DFT results

amorphous oxide with a metal composition of In:Ga:Zn = 2:1:1, In atom (with a share of the trapped electrons; neighbours O at 2.17 and 2.23 Å; nearest metal Ga at 3.01 Å; 3.64 Å from the defect) at an O vacancy holding one H (charge -1; as H on metal; the missing O was bonded to 1 In and 2 Ga; nearest metals Ga at 1.8 Å, In at 2.1 Å, Ga at 2.7 Å, In at 3.2 Å and Zn at 3.3 Å)
functional: LAK on r²SCAN geometries
remark: such values missed their lab check, which had only other elements; a learned potential made the glass; it may ionize in a larger cell; metals trap two of the electrons, and in HSE06 such forms are almost never as stable as charge +1; includes a lasting rearrangement of the glass
quadrupole coupling C_Q of ¹¹⁵In: 292 MHz
field-gradient asymmetry η: 0.89